First-principles data

α-cristobalite SiO2(101) with 4.9 single silanols per nm², reaction O-Ta(NMe2)4* + OH → O-Ta(NMe2)3(NMeCH2)* + H2O (hydrogen abstraction by a radical; following O-H* + Ta(NMe2)5 → O-Ta(NMe2)4* + HNMe2; the grafted Ta is bonded to one O of the surface), 1.63 nm² cell / HSE06-D3(BJ)//r2SCAN+rVV10 / calculated gap of the thin slab with its surface states (before the step) 4.71 eV / highest occupied level of the slab (before the step, relative to vacuum) -5.67 eV / lowest unoccupied level of the slab (before the step, relative to vacuum) -0.96 eV / calculated gap of the thin slab with its surface states (after the step, with any gaseous product gone) 2.07 eV / highest occupied level of the slab (after the step, with any gaseous product gone, relative to vacuum) -3.67 eV / lowest unoccupied level of the slab (after the step, with any gaseous product gone, relative to vacuum) -1.59 eV
slab of Si(111) whose top-layer atoms are each capped with one H, etch step H2O2(g) → H2O (near the surface, with no covalent bond to it) + O (on a further Si), with the surface's Si-Si parted, and Si-H formed (the first reaction of H2O2 near the Si-Si back bond of (*Si)3Si(OH)), 1.15 nm² cell / HSE06-D3(BJ)//r2SCAN+rVV10 (remark: its k-points omit Γ, so the gap may be too wide) / calculated gap of the thin slab with its surface states (before the step) 1.84 eV / highest occupied level of the slab (before the step, relative to vacuum) -5.22 eV / lowest unoccupied level of the slab (before the step, relative to vacuum) -3.37 eV / calculated gap of the thin slab with its surface states (at the transition state) 0.66 eV / calculated gap of the thin slab with its surface states (with the products adsorbed) 1.83 eV